Simulation summary

We ran transition-state theory on r2SCAN+rVV10 on a single Mo adatom on Al(111) under 3% of biaxial compression (remark: not checked against measurements; the adatom is metastable, as it's lower once it enters or rearranges the surface; functionals disagree on its spin; the prefactor is assumed, and may be tenfold off) and found that its adatom-surface atom exchange rate per path at 25 °C is 0.24 s⁻¹, its adatom-surface atom exchange rate per path at 100 °C is 150 s⁻¹, its adatom-surface atom exchange rate per path at 250 °C is 250000 s⁻¹ and its adatom-surface atom exchange rate per path at 400 °C is 1.6e+07 s⁻¹.